{"compound": "a-InGaZnO4 at a low density of 5.24 g/cm³", "system": "O atom (bonded to 2 In, 1 Ga and 1 Zn; to 2 In and 1 Ga without the defect; 3.99 Å from the defect) at interstitial H (charge +1; as a hydroxyl; nearest metals Zn at 2.4 Å, In at 2.5 Å, In at 2.7 Å, In at 2.7 Å and Zn at 3.6 Å)", "method": "HSE06 on r²SCAN geometries", "remark": "such values missed their lab check; a learned potential made the glass", "nuclear quadrupole coupling constant C_Q of ¹⁷O [MHz]": -3.45}